Relaxed structures from a DFT study of NH adsorbed on Al/Ru-terminated RuAl(110)

They can include metastable forms and reference structures, such as a clean host or a free molecule. Learned potentials proposed many of the starting structures, and made any amorphous part.

A slab (Al32HNRu32), relaxed in rev-vdW-DF2 with the first 32 atoms held:
66
Lattice="10.3674 0 0 -3.4558 9.7744 0 0 0 22.5" pbc="T T F"
Ru 0.864 1.222 6
Al 3.456 1.222 6
Ru 6.048 1.222 6
Al 8.639 1.222 6
Al 0 3.665 6
Ru 2.592 3.665 6
Al 5.184 3.665 6
Ru 7.776 3.665 6
Ru -0.864 6.109 6
Al 1.728 6.109 6
Ru 4.32 6.109 6
Al 6.912 6.109 6
Al -1.728 8.553 6
Ru 0.864 8.553 6
Al 3.456 8.553 6
Ru 6.048 8.553 6
Al 0 0 8.116
Ru 2.592 0 8.116
Al 5.184 0 8.116
Ru 7.776 0 8.116
Ru -0.864 2.444 8.116
Al 1.728 2.444 8.116
Ru 4.32 2.444 8.116
Al 6.912 2.444 8.116
Al -1.728 4.887 8.116
Ru 0.864 4.887 8.116
Al 3.456 4.887 8.116
Ru 6.048 4.887 8.116
Ru -2.592 7.331 8.116
Al 0 7.331 8.116
Ru 2.592 7.331 8.116
Al 5.184 7.331 8.116
Ru 0.866 1.222 10.199
Al 3.458 1.221 10.234
Ru 6.05 1.221 10.204
Al 8.64 1.219 10.209
Al 0.007 3.66 10.213
Ru 2.593 3.663 10.199
Al 5.181 3.655 10.186
Ru 7.775 3.678 10.243
Ru -0.876 6.106 10.243
Al 1.73 6.11 10.21
Ru 4.331 6.115 10.214
Al 6.913 6.108 10.217
Ru 6.045 8.54 10.214
Al -1.72 8.559 10.186
Ru 0.866 8.55 10.204
Al 3.446 8.56 10.208
Ru 7.752 0.007 12.306
Ru -0.805 2.383 12.303
Al 1.789 2.401 12.342
Al 6.948 2.425 12.316
Ru 4.366 2.503 12.303
Ru 0.941 4.852 12.303
Al 3.468 4.924 12.338
Al 0.03 7.303 12.316
Ru 2.577 7.35 12.306
Al 5.11 7.383 12.307
Ru -0.904 9.711 12.303
Al 6.881 9.75 12.338
Al 5.142 0.029 12.352
Al -1.566 4.773 12.383
Ru 6.012 4.923 12.356
Ru 7.73 7.352 12.356
N 7.544 5.662 13.46
H 7.401 5.763 14.471

A slab (Al32HNRu32), relaxed in rev-vdW-DF2 with the first 32 atoms held:
66
Lattice="10.3674 0 0 -3.4558 9.7744 0 0 0 22.5" pbc="T T F"
Ru 0.864 1.222 6
Al 3.456 1.222 6
Ru 6.048 1.222 6
Al 8.639 1.222 6
Al 0 3.665 6
Ru 2.592 3.665 6
Al 5.184 3.665 6
Ru 7.776 3.665 6
Ru -0.864 6.109 6
Al 1.728 6.109 6
Ru 4.32 6.109 6
Al 6.912 6.109 6
Al -1.728 8.553 6
Ru 0.864 8.553 6
Al 3.456 8.553 6
Ru 6.048 8.553 6
Al 0 0 8.116
Ru 2.592 0 8.116
Al 5.184 0 8.116
Ru 7.776 0 8.116
Ru -0.864 2.444 8.116
Al 1.728 2.444 8.116
Ru 4.32 2.444 8.116
Al 6.912 2.444 8.116
Al -1.728 4.887 8.116
Ru 0.864 4.887 8.116
Al 3.456 4.887 8.116
Ru 6.048 4.887 8.116
Ru -2.592 7.331 8.116
Al 0 7.331 8.116
Ru 2.592 7.331 8.116
Al 5.184 7.331 8.116
Ru 0.864 1.222 10.214
Al 3.456 1.226 10.222
Ru 6.048 1.222 10.233
Al 8.639 1.218 10.222
Al 0.005 3.671 10.203
Ru 2.594 3.664 10.205
Al 5.18 3.664 10.222
Ru 7.779 3.67 10.207
Ru -0.864 6.109 10.211
Al 1.724 6.102 10.204
Ru 4.32 6.109 10.214
Al 6.916 6.116 10.203
Al -1.733 8.546 10.203
Ru 0.861 8.548 10.207
Al 3.459 8.555 10.222
Ru 6.045 8.555 10.206
Al 10.294 0 12.318
Ru 7.695 0.057 12.319
Al 1.801 2.443 12.317
Ru 4.4 2.387 12.319
Ru -0.804 2.469 12.294
Al 3.48 4.819 12.318
Al -1.719 4.901 12.344
Ru 0.871 4.881 12.313
Ru 6.051 4.952 12.294
Al -0.009 7.317 12.344
Ru 2.588 7.266 12.294
Ru 7.768 7.337 12.313
Al 5.159 7.4 12.318
Ru -0.924 9.749 12.294
Al 7.012 2.586 12.395
Al 1.627 9.633 12.395
N 6.047 1.222 13.359
H 6.047 1.222 14.386
